Relaxed structures from a DFT study of the gas-phase ligand exchange Ta((CH3)3CN)(N(CH3)2)3 + SiH2I2 → Ta((CH3)3CN)(N(CH3)2)2I + SiH2IN(CH3)2

They can include metastable forms and fragments. Learned potentials proposed many of the starting structures.

The products' complex (10 C, 29 H, 2 I, 4 N, 1 Si and 1 Ta atoms, singlet), relaxed in ωB97X-D3(BJ):
47
pbc="F F F"
Ta 0.885 0.09 0.116
C -0.741 2.556 -2.36
H 0.324 2.644 -2.622
H -1.343 3.001 -3.168
H -0.915 3.133 -1.44
C -1.118 1.082 -2.155
C -0.879 0.294 -3.45
H -1.125 -0.77 -3.307
H 0.175 0.373 -3.76
H -1.51 0.687 -4.263
C -2.588 0.955 -1.73
H -2.778 1.497 -0.791
H -3.249 1.369 -2.507
H -2.859 -0.1 -1.574
N -0.276 0.536 -1.112
C 1.951 -1.86 -2.076
H 1.023 -1.56 -2.575
H 1.977 -2.965 -2.014
H 2.805 -1.541 -2.703
N 2.026 -1.262 -0.758
C 3.229 -1.657 -0.041
H 3.298 -2.755 0.069
H 4.133 -1.297 -0.566
H 3.259 -1.213 0.968
C 0.683 -2.149 2.099
H 0.128 -2.694 2.881
H 1.396 -1.486 2.613
H 1.258 -2.872 1.5
N -0.234 -1.382 1.244
C -1.03 -2.317 0.437
H -0.371 -2.933 -0.195
H -1.714 -1.758 -0.211
H -1.62 -2.985 1.089
C 0.77 1.326 3.167
H 1.551 2.064 2.942
H 0.152 1.681 4.007
H 1.257 0.388 3.465
N -0.078 1.124 1.968
C -0.605 2.444 1.539
H 0.205 3.02 1.07
H -1.004 2.997 2.4
H -1.414 2.302 0.813
I 2.842 1.978 0.241
Si -1.356 -0.137 2.275
H -1.205 -1.012 3.458
H -2.4 -0.198 1.239
I -2.918 1.363 3.778

An intermediate (10 C, 29 H, 2 I, 4 N, 1 Si and 1 Ta atoms, singlet), relaxed in ωB97X-D3(BJ):
47
pbc="F F F"
Ta -0.049 -0.06 0.73
C -0.808 -0.575 -3.204
H -1.318 -1.496 -2.883
H -1.16 -0.328 -4.219
H 0.273 -0.776 -3.253
C -1.108 0.575 -2.23
C -2.629 0.77 -2.122
H -2.867 1.6 -1.44
H -3.1 -0.143 -1.727
H -3.067 0.992 -3.109
C -0.449 1.869 -2.735
H 0.64 1.741 -2.833
H -0.848 2.153 -3.722
H -0.636 2.699 -2.037
N -0.599 0.257 -0.917
C 2.495 1.502 0.292
H 2.317 1.918 1.293
H 1.916 2.084 -0.443
H 3.568 1.612 0.059
N 2.101 0.082 0.246
C 2.405 -0.442 -1.099
H 1.983 0.216 -1.87
H 3.499 -0.506 -1.245
H 1.977 -1.445 -1.223
C -0.705 -2.932 -0.057
H -0.023 -3.794 0.063
H -0.511 -2.471 -1.032
H -1.742 -3.318 -0.05
N -0.496 -1.967 1.013
C -0.728 -2.576 2.316
H -1.722 -3.059 2.346
H -0.694 -1.832 3.122
H 0.037 -3.341 2.54
C -1.654 2.521 1.161
H -2.761 2.501 1.197
H -1.32 3.423 1.708
H -1.345 2.625 0.114
N -1.082 1.32 1.749
C -1.454 1.215 3.151
H -2.546 1.334 3.271
H -0.958 1.991 3.766
H -1.19 0.236 3.572
I 4.507 -2.472 3.137
Si 3.15 -1.039 1.467
H 2.592 -2.242 0.82
H 4.378 -0.336 1.028
I 1.73 -0.089 3.29

An intermediate (10 C, 29 H, 2 I, 4 N, 1 Si and 1 Ta atoms, singlet), relaxed in ωB97X-D3(BJ):
47
pbc="F F F"
Ta -0.099 -0.062 0.674
C -0.185 0.503 -3.286
H -0.403 -0.576 -3.318
H -0.468 0.941 -4.257
H 0.898 0.639 -3.151
C -0.958 1.176 -2.142
C -2.467 0.978 -2.338
H -3.028 1.463 -1.526
H -2.718 -0.095 -2.337
H -2.797 1.414 -3.295
C -0.616 2.672 -2.08
H 0.464 2.819 -1.924
H -0.904 3.176 -3.016
H -1.149 3.151 -1.244
N -0.572 0.571 -0.888
C 2.41 -1.348 -0.59
H 1.882 -1.083 -1.515
H 2.089 -2.353 -0.28
H 3.497 -1.369 -0.793
N 2.105 -0.364 0.466
C 2.66 -0.86 1.737
H 2.187 -1.815 2.02
H 3.747 -1.029 1.649
H 2.499 -0.125 2.539
C -0.557 -2.806 1.745
H -1.586 -3.183 1.899
H -0.298 -2.208 2.635
H 0.124 -3.679 1.732
N -0.45 -2.021 0.531
C -0.789 -2.789 -0.649
H -0.108 -3.654 -0.781
H -0.719 -2.158 -1.545
H -1.82 -3.189 -0.587
C -2.629 1.344 1.88
H -3.483 0.918 2.441
H -2.466 2.375 2.255
H -2.912 1.406 0.821
N -1.443 0.531 2.03
C -1.026 0.387 3.41
H -1.757 -0.19 4.008
H -0.873 1.368 3.902
H -0.059 -0.147 3.482
I 1.315 2.36 1.556
Si 2.917 1.313 -0.084
H 2.413 1.122 -1.453
H 4.249 0.838 0.363
I 3.879 3.636 -0.694
